r2SCAN+rVV10 gives Tl5Bi3O (I4/mcm) a volume per atom of 28.6 Å³/atom.